bixbyite In2O3 (space group Ia-3), interstitial N, charge +2, C1 symmetry, local vibrational mode: the highest of 3 by RPBE at r²SCAN's lattice (remark: its lab check passed, but had no case like this) => wave number within the harmonic approximation 1104 1/cm
clean Si(001)-2×1, band of the rock of BH2 bonded to Si (one mode per cell) at the reacting site after the step BH3(g) → BH2* + H* (at the two atoms of one dimer (bare Si and bare Si)), 2.4 nm² cell by r²SCAN+rVV10 (remark: the product may have lower forms) => wave number (harmonic) 599 1/cm, harmonic wavenumber with deuterium substituted for hydrogen 483 1/cm
alpha-quartz silicon(IV) oxide (space group No. 154), complex of C substituting for O and C substituting for Si, charge +1, C1 symmetry, local vibrational mode: the 2nd highest of 3, shared by the defect's C and C by RPBE at r²SCAN's lattice (remark: its lab check passed, but had no case like this) => wave number within the harmonic approximation 1427 1/cm
β-trisilicon tetranitride, complex of C substituting for Si and Hf substituting for Si, charge -3, C1 symmetry, local vibrational mode: the 2nd highest of 2 found about its light atoms by PBEsol at r²SCAN's lattice (remark: the defect has a further local mode, which wasn't calculated; may lie within the host's longitudinal optical band) => wave number within the harmonic approximation 1137 1/cm
4H-carborundum, complex of H in an interstitial position and O in an interstitial position, 4H polytype, charge +1, Cs symmetry, local vibrational mode: the 2nd highest of 7, a bend or wag of H across its bond to C by r²SCAN => wave number within the harmonic approximation 1539 1/cm, harmonic vibrational frequency with ¹⁸O substituted for ¹⁶O at the defect O atom 1535 1/cm, harmonic wavenumber for ¹²C → ¹³C isotopic substitution at a site 1.09 Å from the H atom of the defect 1537 1/cm
InGaZnO4 (space group P2/m), N on O's site next to a vacancy of In, Ga and Zn ordered in rows, charge +2, C1 symmetry, local vibrational mode: the 3rd highest of 3 by HSE06 at r²SCAN's lattice (remark: its lab check passed, but had no case like this) => wave number within the harmonic approximation 886 1/cm
diamond-cubic germanium (space group No. 227), complex of a N substitutional and a Si substitutional, at the measured lattice, charge +1, C3v symmetry, local vibrational mode: the highest of 4, shared by the defect's N and Si by RPBE => harmonic frequency calculated in the 64-atom host supercell with one k-point 493 1/cm
hydroxylated monoclinic HfO2(-111), with 2.3 terminal OH and 2.3 bridging OH per nm², band of the bend of OH bonded to two Hf (the higher in wavenumber of 2 such; one mode per cell) at the reacting site after the step O-H* + O-HfCl3* → (O)2HfCl2* + HCl (earlier: HfCl4 binds at O-H and loses Cl as HCl), 1.3 nm² cell by r²SCAN+rVV10 (remark: such values missed their lab check in r2SCAN+rVV10; the product may have lower forms) => wave number (harmonic) 1074 1/cm, harmonic wavenumber with deuterium substituted for hydrogen 779 1/cm
Al2O3 (amorphous, surface OH: 7.2 nm⁻²), band of the symmetric Al-O stretch of OH bonded to two Al (mixed with the skeletal bend at Al bonded to five O; one mode per cell), cell area 1.1 nm² by PBEsol (remark: such values missed their lab check in r2SCAN+rVV10; one small patch, and a learned potential made the glass; less sure, as it couples to atoms that were held) => wave number (harmonic) 620 1/cm
gaseous PdO2⁺, doublet, cation of: palladium dioxide by ωB97X-D3(BJ) => harm. freq. (mode 1/4, ascending) 132 1/cm, harm. freq. (mode 2/4, ascending) 135 1/cm, harm. freq. (mode 3/4, ascending) 362 1/cm, harm. freq. (mode 4/4, ascending) 560 1/cm
GaAs(110) with OH and H coadsorbed one per site on all first-layer Ga and As atoms respectively, band of the bend of OH bonded to Ga (6 modes per cell), cell area 1.4 nm² by r²SCAN+rVV10 => mean harmonic wavenumber weighted by IR intensity 856 1/cm, harmonic wavenumber with deuterium substituted for hydrogen 606 1/cm
HfZrO4 (hafnium zirconate) (space group No. 7), complex of C substituting for O and Sr substituting for Hf, polar orthorhombic phase, Hf and Zr in alternate (001) planes, charge +4, at a 3-fold site of O, C1 symmetry, local vibrational mode: the highest of 5, mainly a stretch of O-C by PBEsol at r²SCAN's lattice (remark: its lab check passed, but had no case like this; the structure changed as it relaxed) => wave number within the harmonic approximation 1521 1/cm
gaseous GaH2I⁺, doublet, cation of: dihydridoiodogallium by ωB97X-D3(BJ) => harm. freq. (mode 1/6, ascending) 169 1/cm, harm. freq. (mode 2/6, ascending) 337 1/cm, harm. freq. (mode 3/6, ascending) 618 1/cm, harm. freq. (mode 4/6, ascending) 676 1/cm, harm. freq. (mode 5/6, ascending) 2122 1/cm, harm. freq. (mode 6/6, ascending) 2168 1/cm
clean Si0.25Ge0.75(001)-2×1, band of the bend of SiH bonded to two Ge and Si (2 modes per cell) at the reacting site after the step GeH4(g) → GeH3* + H* (at the two atoms of one dimer (bare Si and bare Si)), 2.5 nm² cell by rev-vdW-DF2 (remark: the product may have lower forms) => mean harmonic wavenumber weighted by IR intensity 579 1/cm
wurtzite gallium mononitride (space group No. 186), complex of B substituting for Ga and Mg substituting for Ga, charge -1, C1 symmetry, local vibrational mode: the 6th highest of 8, in a phonon gap by r²SCAN (remark: its lab check passed, but had no case like this) => wave number within the harmonic approximation 468 1/cm, mode wavenumber in the harmonic approximation (defect B as B-10 rather than B-11) 472 1/cm
MgO (space group Fm-3m), B on Mg's site next to interstitial H, charge +2, Cs symmetry, local vibrational mode: the 3rd highest of 7 by PBEsol at r²SCAN's lattice (remark: its lab check passed, but had no case like this) => wave number within the harmonic approximation 1145 1/cm